{"compound": "As2 Mn1 Nb1", "space_group": "P-3m1", "method": "PBE", "density of states N(E) averaged over approximately EF ± 0.2 eV [states/eV per atom]": 0.756, "average Fermi velocity [10⁵ m/s]": 3.176, "spin polarisation near the Fermi level [%]": -25.40, "largest local spin magnetic moment μ_spin [μB]": 2.763}
{"compound": "ordered Sn0.5Si0.5O2", "space_group": "Cmmm", "system": "V_Sn^{×}, under -1.5% of biaxial strain in the (010) plane ({110} on the underlying tetragonal axes), 24-atom cell", "method": "PBEsol", "remark": "doubtful", "total spin moment per cell [μB]": 1.999}
{"compound": "YSc4N5", "space_group": "R-3m", "system": "Si substituting for N (site 1 of 3), 1 in 15", "method": "RPBE", "remark": "doubtful: the moment doesn't fit the electron count, so bands are partly filled on this k-mesh", "total spin moment per cell [μB]": 0.863, "largest local spin magnetic moment μ_spin [μB]": 0.357}
{"compound": "ordered Sc0.5Ga0.5N (0 0 1) surface", "space_group": "Fd-3m", "system": "4.4 Å film", "method": "PBEsol", "computed lowest direct bandgap [eV]": 1.905}
{"compound": "Cr1 Si2 (1 1 0) surface", "space_group": "I4/mmm", "system": "8.6 Å film", "method": "PBE", "remark": "doubtful: it includes the strain energy of another functional's geometry", "surface energy [J/m²]": 1.98}
{"compound": "Ge3 Si2 Sn1 (11-20) surface", "space_group": "P3m1", "system": "6.1 Å film, hydrogen-capped", "method": "PBE", "film thickness t between the outermost non-hydrogen atom centers [Å]": 4.370, "closest contact distance among atoms other than hydrogen [Å]": 2.414}
{"compound": "Zr3GeSi2N8", "space_group": "Pm", "method": "PBE", "remark": "doubtful", "harmonic mean of the directional hole effective masses [m₀]": 2.005}
{"compound": "Rh2 Ti1 W1", "space_group": "P4/mmm", "method": "PBE", "density of states N(E) averaged over approximately EF ± 0.2 eV [states/eV per atom]": 0.897, "average Fermi velocity [10⁵ m/s]": 3.834}